Calculated properties

HSE06@PBE gives MgZnSe2 [Cm] (-0.8% biaxial strain in the (100) plane) a calculated energy gap of 3.0 eV.